Ge3N4 in P31c, trigonal, neutral nitrogen vacancy (site 4 of 4), 28-atom cell, N-rich by LDA (remark: doubtful: it includes the strain energy of another functional's geometry) => defect formation enthalpy ΔH_f 3.8 eV
Li4Zn4As3P in P-43m, neutral Li-on-Zn antisite, 24-atom cell, from the pure elements by PET-OMat-S+D3(BJ) (machine-learned potential) => defect formation enthalpy ΔH_f -0.3 eV
YTaO4 in I-4m2, neutral O vacancy (next to 2 Ta), 30-atom cell, from the pure elements by revTPSS (remark: doubtful: it includes the strain energy of another functional's geometry) => defect formation enthalpy ΔH_f 6.3 eV
Si2N2O in Cmc21, orthorhombic, neutral silicon self-interstitial, 40-atom cell, from the pure elements by LDA (remark: doubtful: it includes the strain energy of another functional's geometry) => defect formation enthalpy ΔH_f 5.0 eV
ordered Ge0.5Si2.5N4 in Pm, monoclinic, neutral silicon vacancy (site 3 of 5), 28-atom cell, from the pure elements by r²SCAN (remark: doubtful: it includes the strain energy of another functional's geometry) => defect formation enthalpy ΔH_f 11.7 eV
In5P2As3 in Cm, neutral In-on-As antisite (site 3 of 3), 30-atom cell, from the pure elements by SevenNet-0 (machine-learned potential) => defect formation enthalpy ΔH_f 1.3 eV
wurtzite MgTe, neutral oxygen interstitial, 36-atom cell, Mg-rich by GGA-PBE => defect formation enthalpy ΔH_f -1.3 eV
In2AlSb3 in P3m1, trigonal, neutral indium vacancy (site 1 of 2), 24-atom cell, from the pure elements by PET-OMat-S (machine-learned potential) => defect formation enthalpy ΔH_f 2.2 eV
Si4C3Ge in P-4m2, neutral Ge vacancy, 32-atom cell, from the pure elements by GGA-PBE (remark: doubtful: it includes the strain energy of another functional's geometry) => defect formation enthalpy ΔH_f -2.8 eV
MgZnSi2O6 in R3, rhombohedral, neutral fluorine interstitial, 40-atom cell, from the pure elements by r²SCAN (remark: doubtful: it includes the strain energy of another functional's geometry) => defect formation enthalpy ΔH_f 2.0 eV
In2AlPAs2 in Cm, monoclinic, neutral arsenic-on-aluminum antisite, 30-atom cell, from the pure elements by PBE+D3(BJ) (remark: doubtful: it includes the strain energy of another functional's geometry) => defect formation enthalpy ΔH_f 2.1 eV
ordered CdSe0.5Te0.5 in P3m1, trigonal, neutral selenium-on-cadmium antisite (next to 1 Se and 3 Te), 36-atom cell, from the pure elements by PBE+D3(BJ) (remark: doubtful: it includes the strain energy of another functional's geometry) => defect formation enthalpy ΔH_f 2.0 eV
face-centered cubic Ir, neutral carbon interstitial, 27-atom cell, from the pure elements by GGA-PBE => defect formation enthalpy ΔH_f 2.7 eV
SnBiSbTe4 in R3m, rhombohedral, neutral tellurium vacancy (next to 3 Sb and 3 Sn), 28-atom cell, from the pure elements by LDA (remark: doubtful: it includes the strain energy of another functional's geometry) => defect formation enthalpy ΔH_f 2.3 eV
HfSn3O8 in Pmmm, orthorhombic, neutral tin vacancy (site 3 of 3), 24-atom cell, from the pure elements by r²SCAN => defect formation enthalpy ΔH_f 13.4 eV
Al2GaBNP3 in Amm2, orthorhombic, neutral oxygen interstitial, 32-atom cell, from the pure elements by MACE-MPA-0 (machine-learned potential) => defect formation enthalpy ΔH_f -2.6 eV